Simulation summary

otherwise Cl-covered Si(001)-2×1, reaction SiH2Cl2(g) → SiHCl2* + H* (dissociative adsorption) at the two atoms of one dimer (bare Si and bare Si), 2.36 nm² cell / transition-state theory on r²SCAN+rVV10 (remark: this method missed its lab check on barriers) / base-10 logarithm of the rate constant (s⁻¹) at 800 °C, with the adsorbed state as the initial state: 10.7 / base-10 logarithm of the rate constant (s⁻¹) at 1000 °C, with the adsorbed state as the initial state: 11.0